DFT results

| formula | symmetry | case | method | result |
|---|---|---|---|---|
| Ti3Sn | Pm-3m, cubic | Zn atom occupying a Sn lattice site (Zn_Sn), 1 in every 8 substituted | DFT-PBEsol | substitution energy 0.76 eV |
| HfCu2Si2 | I4/mmm, tetragonal | (100)-oriented surface, 5.5 Å thick film | DFT-PBEsol | surface energy γ 1.94 J m-2 |